Computed values

[HSE06+D3(BJ)] monoclinic C22H12S2 in P2_1, #4: calculated bandgap = 2.13 eV
[MS1] ScSiO in R-3m: hole conductivity effective mass (directional harmonic mean) = 0.851 mₑ, median optical transition energy = 4.055 eV
[MACE-MPA-0 (machine-learned potential)] tetragonal Na5CoSeO2 in P4/mmm, #123: bulk modulus = 34 GPa
[HSE06] tetragonal Co4Fe3Ni in P-4m2, #115, at 6 GPa: near-Fermi-level density of states (DOS, window half-width ≈ 0.2 eV) = 0.344 states/eV per atom, spin polarization near the Fermi level = -45.79 %, largest atomic spin magnetic moment = 3.088 μB
[r²SCAN] orthorhombic TiCoSi in Pnma, #62, at 2 GPa: V/N = 12.7 A^3/atom
[PBEsol] RuAl2 in I4/mmm, +2% uniaxial strain along [110]: energy relative to the unstrained structure = 4.948 meV per atom, uniaxial stress (tension positive) = 5.825 GPa
[SevenNet-0 (machine-learned potential)] monoclinic Hf5CrN6 in C2/m, #12 (remark: not the ground state; without LO-TO splitting): ω_max(Γ) = 492 cm-1
[r²SCAN] cubic praseodymium gallate in Pm-3m, #221: reflectance at 589 nm = 14.47 %, refractive index at 589 nm = 2.225, extinction coefficient κ (λ = 589 nm) = 0.078, refractive index at 193 nm = 2.591, extinction coefficient κ (λ = 193 nm) = 0.704
[rev-vdW-DF2] InNbS3 in P21/m, -1% biaxial strain in the (100) plane: V/N = 19.5 A^3/atom
[r²SCAN] Mo3Cr2 in P4/mmm, +1.2% uniaxial strain along [001]: mean lateral strain ε_lat = -0.317 %
[r²SCAN+D4] triclinic C6Al2Cl10N2S4 in P-1, #2, at 1 GPa (remark: doubtful): conduction-band effective mass = 1.87 mₑ
[PBEsol] tetragonal Ba5AuZn4 in P4/mmm, #123 (remark: without LO-TO splitting): ω_max(Γ) = 105 cm-1
[r²SCAN] orthorhombic Al2TaNbO8 in Pnc2, #30, at 12 GPa: cell length a = 4.694 Å, b = 4.413 Å, lattice parameter c = 11.13 Å, volumetric mass density = 6.564 g/cm³, average distance from each atom to its closest neighbor = 1.857 Å, average nearest-neighbor distance at the 6-coordinate Al site = 1.863 Å
[MACE-MPA-0 (machine-learned potential)] CoPd2Ni9 in I4/mmm, I4/mmm order with 56% unlike pairs: energy relative to the P4/mmm ordering = 4.600 meV per atom
[PET-OMat-S (machine-learned potential)] rhombohedral Hf3ZrFe8 in R3m, #160: frequency of the lowest Γ-point optical mode (negative values denote imaginary frequencies) = 75.31 cm-1
[B1WC] trigonal SiSn in P3m1, #156, -0.75% biaxial strain in the (0001) plane: calculated bandgap = 1.19 eV
[MACE-MPA-0 (machine-learned potential)] orthorhombic ZrCrSb in Pnma, #62: E_f = -0.25 eV atom⁻¹
[HSE06] hexagonal FeIr3 in P6_3/mmc, #194, on the lattice of WIr3: near-Fermi-level density of states (DOS, window half-width ≈ 0.2 eV) = 0.624 states/eV per atom, spin polarization near the Fermi level = 7.38 %, largest atomic spin magnetic moment = 3.623 μB
[rev-vdW-DF2+SOC] cubic MgZrCoIn in F-43m, #216, on the lattice of MgZrIrIn (remark: doubtful): largest atomic spin magnetic moment = 0.000 μB
[PBEsol+DMFT] monoclinic PdPt5 in C2/m, #12, at 5 GPa: maximum PM-phase persistent d-shell moment = 0.080 μB, max. instantaneous d moment = 0.750 μB, QP mass enhancement = 1.021
[HSE06] orthorhombic CaPdP in Pmc2_1, #26: E_f = -1.16 eV atom⁻¹
[HSE06] Ba2FePbO6 in Fm-3m, at 3 GPa (remark: not the ground state): calculated bandgap = 0.00 eV
[HSE06] tetragonal Hf9Pd11 in I4/m, #87: near-Fermi-level density of states (DOS, window half-width ≈ 0.4 eV) = 0.469 states/eV per atom
[MEAM (force field)] orthorhombic Cr2Fe in Cmcm, #63: bulk modulus = 192 GPa
[r²SCAN] triclinic KNa2Pb2Cl8 in P-1, #2: cell length a = 7.903 Å, b = 7.936 Å, lattice parameter c = 8.001 Å, volumetric mass density = 3.281 g/cm³, average distance from each atom to its closest neighbor = 2.783 Å
[r²SCAN+rVV10] Sr4In5La in P4/mmm: near-Fermi-level density of states (DOS, window half-width ≈ 0.2 eV) = 0.523 states/eV per atom
[HSE06] TaCoTe5 in Cmcm (remark: doubtful: it includes the strain energy of another functional's geometry): E_f = -0.28 eV atom⁻¹
[r²SCAN] orthorhombic Ti5C2N3 in Immm, #71: near-Fermi-level density of states (DOS, window half-width ≈ 0.2 eV) = 0.347 states/eV per atom
[r²SCAN] tetragonal MgCdZn2Te4 in I-4m2, #119: V/N = 25.5 A^3/atom
[TASK] Sr3HfMn2O9 in P-3m1: net magnetic moment μ = 0.00 μB/atom
[r²SCAN] rhombohedral ZnAlAsSe in R3m, #160: E_f = -0.74 eV atom⁻¹
[SevenNet-l3i5 (machine-learned potential)] trigonal SrPtTeO6 in P312, #149 (remark: without LO-TO splitting): ω_max(Γ) = 648 cm-1